DFT results

amorphous HfO$_{2}$ surface at a coverage of 6.7 F atoms per nm², Xe atom (no bond to the surface) of reacted XeF2 (split into Xe (with no bond to the surface) and 2 × F (on Hf)), coverage 0.84 × 10¹⁴ cm⁻² / r²SCAN on r²SCAN+rVV10 geometries (remark: one small patch, and a learned potential made the glass; the surface is metastable, as it has a lower form; other products may be lower) / Bader charge of Xe (ground state) 0.02 e / Bader charge of Xe (with the core hole, counting its charge) 0.97 e / adsorbate's gain of Bader electrons with the core hole (which overstates the charge transfer) 0.08